compound  symmetry  system  theory  remark  substitutional energy [eV]
tetragonal Ta3Mo2  I4/mmm, tetragonal  substitutional Pb impurity at the Mo site (PbMo), substituted fraction x = 1/10  r2SCAN+rVV10  -  1.49
orthorhombic Ga4Al3P7  Imm2, orthorhombic  substitutional Si impurity at the Ga site (SiGa) (site 1 of 2), substituted fraction x = 1/8  PBEsol+D3(BJ)  doubtful: it includes the strain energy of another functional's geometry  1.09
Nb3Al2C  P4132  Ca substituting for Nb, 1 in 12  AM05  doubtful: it includes the strain energy of another functional's geometry  2.75
GeSi5  Cc  P substituting for Si (site 3 of 5), 1 in 60  vdW-DF2  doubtful: it includes the strain energy of another functional's geometry  0.64
orthorhombic manganese(II) selenide (MnSe)  Amm2, orthorhombic  substitutional Sb impurity at the Se site (SbSe) (5-fold site), substituted fraction x = 1/12  GGA-PBEsol  doubtful  1.59
In3Se4  R-3m  Pt substituting for In (6-fold site), 1 in 12  TM  doubtful: it includes the strain energy of another functional's geometry  0.75
tetragonal TaRu2In  P4/mmm, tetragonal  substitutional Ge impurity at the In site (GeIn), substituted fraction x = 1/8  HSE  doubtful: it includes the strain energy of another functional's geometry  0.82
tetragonal CaZnIn5  P4/mmm, tetragonal  substitutional Au impurity at the Zn site (AuZn), substituted fraction x = 1/4  r2SCAN+D3(BJ)  -  -0.76